Calculated properties

Compound & Symmetry & measured & Theory & Result \\
\hline
RbAgB₂Cl₈ & R-3, rhombohedral & - & r2SCAN+rVV10 & hole mass (in the ab plane) 2.7 m_e; hole mass (along c) 27 m_e \\
TlMgInCl₆ & P-31c, trigonal & - & r2SCAN+rVV10 & hole mass (in the ab plane) 1.4 m_e; hole mass (along c) 0.55 m_e \\
Sr2CaAsN & P4/mmm & - & r2SCAN+rVV10 & hole mass (in the ab plane) 0.37 m_e; hole mass (along c) 0.66 m_e \\
elemental selenium (Se) & C222₁, orthorhombic & Se (trigonal, P3121): hole mass = 1.4 m_e (density-of-states) & r2SCAN+rVV10 & hole mass (along c) 0.76 m_e; hole mass (along a) 0.93 m_e; hole mass (along b) 1.2 m_e \\
SbSiSe₃ & R-3, rhombohedral & - & r2SCAN+rVV10 & hole mass (in the ab plane) 1.2 m_e; hole mass (along c) 0.31 m_e \\
dipotassium fluorophosphate (K₂PO₃F) & Pnma, orthorhombic & - & r2SCAN & hole mass (along b) 2.6 m_e; hole mass (along c) 3.0 m_e; hole mass (along a) 44 m_e \\
IrSe₂F & P3m1, trigonal & - & r2SCAN+rVV10 & hole mass (in the ab plane) 1.2 m_e; hole mass (along c) 2.0 m_e \\
Na2CaVCl6 & R3 & - & r2SCAN+U & hole mass (in the ab plane) 18 m_e; hole mass (along c) 12 m_e \\